| Compound | Functional | Remark | Result |
|---|---|---|---|
| the reaction Sc(cyclo[CCHCHCHCH])(Cp)* → Sc(Cp)* + cyclo[CCHCHCHCH]* on Al/Sc-terminated Al3Sc(111) | harmonic transition-state theory on r2SCAN+rVV10//rev-vdW-DF2 | the same calculation in rev-vdW-DF2 missed its lab check on barriers; DFT didn't follow the whole path | log10 k_fwd (s⁻¹) at 200 °C 0.7; log10 k_fwd (s⁻¹) at 300 °C 2.8; log10 k_fwd (s⁻¹) at 400 °C 4.3; log10 of the reverse rate coefficient in s⁻¹ per surface site at 300 °C, for unit coverages of the reacting species 7.0 |
| the reaction CCHCHCC* → CCHCHC* + C* on Rh(211) | harmonic transition-state theory on RPBE//rev-vdW-DF2 | - | log10 k_fwd (s⁻¹) at 200 °C -1.1; log10 k_fwd (s⁻¹) at 300 °C 1.4; log10 k_fwd (s⁻¹) at 400 °C 3.2; log10 of the reverse rate coefficient in s⁻¹ per surface site at 300 °C, for unit coverages of the reacting species -0.7 |
| reaction C2H2* → 2 CH* on N-terminated ε-TaN(10-11) | harmonic transition-state theory on r2SCAN+rVV10//rev-vdW-DF2 | the same calculation in rev-vdW-DF2 missed its lab check on barriers; a much lower path may exist | log10 k_fwd (s⁻¹) at 200 °C -12.3; log10 k_fwd (s⁻¹) at 300 °C -7.9; log10 k_fwd (s⁻¹) at 400 °C -4.7; log10 of the reverse rate coefficient in s⁻¹ per surface site at 300 °C, for unit coverages of the reacting species -13.0; log10 of the fraction of gas-phase collisions with the surface that lead to reaction at 300 °C 0.0 |
| CH₃C(CH)OH(ads) → CH₃C(CH)O(ads) + H(ads) on CoAl(110) with mixed Al/Co termination | harmonic transition-state theory on optB88-vdW//rev-vdW-DF2 | the same calculation in rev-vdW-DF2 missed its lab check on barriers | log10 k_fwd (s⁻¹) at 200 °C 10.0; log10 k_fwd (s⁻¹) at 300 °C 10.6; log10 k_fwd (s⁻¹) at 400 °C 11.0; log10 of the reverse rate coefficient in s⁻¹ per surface site at 300 °C, for unit coverages of the reacting species 2.3 |
| *SiH₃N(CH₃)₂ → *N(CH₃)₂ + *SiH₃ on the Si-terminated (112) facet of tetragonal-phase WSi₂ | harmonic transition-state theory on rev-vdW-DF2 | this method missed its lab check on barriers | log10 k_fwd (s⁻¹) at 200 °C 6.3; log10 k_fwd (s⁻¹) at 300 °C 7.4; log10 k_fwd (s⁻¹) at 400 °C 8.1; log10 of the reverse rate coefficient in s⁻¹ per surface site at 300 °C, for unit coverages of the reacting species -0.1; log10 of the fraction of gas-phase collisions with the surface that lead to reaction at 300 °C -0.2 |
| dissociation of adsorbed Al(N(CH₃)₂)Br into adsorbed AlBr and N(CH₃)₂ on Al-terminated Al₃Ti(110) | harmonic transition-state theory on rev-vdW-DF2 | this method missed its lab check on barriers | log10 k_fwd (s⁻¹) at 200 °C 3.1; log10 k_fwd (s⁻¹) at 300 °C 4.9; log10 k_fwd (s⁻¹) at 400 °C 6.2; log10 of the reverse rate coefficient in s⁻¹ per surface site at 300 °C, for unit coverages of the reacting species 8.5 |
| SiH₃SiH₂SiH₂* decomposition to SiH₃SiH₂* + SiH₂* on an Si-terminated PtSi(011) slab with axes labelled so that b < a < c | harmonic transition-state theory on r2SCAN+rVV10//rev-vdW-DF2 | the same calculation in rev-vdW-DF2 missed its lab check on barriers | log10 k_fwd (s⁻¹) at 200 °C 5.5; log10 k_fwd (s⁻¹) at 300 °C 6.7; log10 k_fwd (s⁻¹) at 400 °C 7.6; log10 of the reverse rate coefficient in s⁻¹ per surface site at 300 °C, for unit coverages of the reacting species 2.1 |
| dissociation of adsorbed HCN into adsorbed CN and H on Mo/N-terminated β-Mo₂N(001) | harmonic transition-state theory on optB88-vdW//rev-vdW-DF2 | the same calculation in rev-vdW-DF2 missed its lab check on barriers | log10 k_fwd (s⁻¹) at 200 °C 10.4; log10 k_fwd (s⁻¹) at 300 °C 10.9; log10 k_fwd (s⁻¹) at 400 °C 11.2; log10 of the reverse rate coefficient in s⁻¹ per surface site at 300 °C, for unit coverages of the reacting species 8.3; log10 of the fraction of gas-phase collisions with the surface that lead to reaction at 300 °C 0.0 |
| the reaction RuO(CH3)F3* + H* → RuOF3* + CH4* on Ru(0001) | harmonic transition-state theory on r2SCAN+rVV10//rev-vdW-DF2 | the same calculation in rev-vdW-DF2 missed its lab check on barriers; a much lower path may exist; the saddle is mainly another motion than the bond's breaking | log₁₀(k_1/s⁻¹), forward step, per site with θ = 1 for each adsorbed reactant, T = 200 °C -1.5; log₁₀(k_1/s⁻¹), forward step, per site with θ = 1 for each adsorbed reactant, T = 300 °C 1.1; log₁₀(k_1/s⁻¹), forward step, per site with θ = 1 for each adsorbed reactant, T = 400 °C 2.9; log10 of the reverse rate coefficient in s⁻¹ per surface site at 300 °C, for unit coverages of the reacting species -0.4 |
| CCCHCO* dissociation into CHCC* and CO* on Co(0001) | harmonic transition-state theory on r2SCAN+rVV10//rev-vdW-DF2 | the same calculation in rev-vdW-DF2 missed its lab check on barriers; its magnetic state may differ from rev-vdW-DF2's | log10 k_fwd (s⁻¹) at 200 °C 8.7; log10 k_fwd (s⁻¹) at 300 °C 9.6; log10 k_fwd (s⁻¹) at 400 °C 10.2 |
| cyclo[C(CH₂CH₃)(SiH₂)CHCHCHCH](ad) → C2H5C5H4(ad) + SiH₂(ad) on NiSi(111) (Ni/Si termination) | harmonic transition-state theory on rev-vdW-DF2 | this method missed its lab check on barriers; a lower path, on which other bonds change too, may exist | log10 k_fwd (s⁻¹) at 200 °C 4.1; log10 k_fwd (s⁻¹) at 300 °C 6.0; log10 k_fwd (s⁻¹) at 400 °C 7.3; log10 of the reverse rate coefficient in s⁻¹ per surface site at 300 °C, for unit coverages of the reacting species -1.1 |
| loss of one F atom from adsorbed SiFCH₃ to the surface, forming SiCH₃* and F*, on Si-terminated TiSi₂ (C54) (111) | harmonic transition-state theory on RPBE//rev-vdW-DF2 | - | log10 k_fwd (s⁻¹) at 200 °C 5.1; log10 k_fwd (s⁻¹) at 300 °C 6.5; log10 k_fwd (s⁻¹) at 400 °C 7.4; log10 of the reverse rate coefficient in s⁻¹ per surface site at 300 °C, for unit coverages of the reacting species 8.2 |